With one-shot HSE06 on r2SCAN+rVV10 orbitals and geometries, we obtain for a freestanding polar orthorhombic (Pmn2_1) HfO2 (011) slab with 5 cation layers (hkl with respect to a = 3.4 Å, b = 5.1 Å, c = 3.8 Å, both surfaces with 1 adsorbed HF per 43 Å² supercell, surfaces named by the as-cut polarization direction) (remark: not checked against measurements; the film left that phase as it relaxed, and what it became depends on the search; sensitive to the arrangement of H; the k-mesh can miss a band edge) an ionization potential of the positively poled surface of 8.27 eV, an ionization energy of the negative polar surface of 8.40 eV, a P+ surface electron affinity of 2.30 eV, an EA of the negatively polarized surface of 2.43 eV and a calculated energy gap (counting any surface states) of 6.0 eV.
Calculations on Ga_Zn in zinc-blende ZnTe (net charge +1 per defect, number density 1 x 10^20/cm^3, scattering by free charge carriers excluded) with HSE06 (partly with r2SCAN force constants) + T-matrix and Boltzmann transport (remark: the same calculation in r2SCAN missed its lab check on dopants that give free carriers; the defect's scattering is probably a little low) yield a relative decrease in lattice thermal conductivity κL at 300 K of 5.9 % and an excess thermal resistivity at 300 K of 3.5 m K/kW.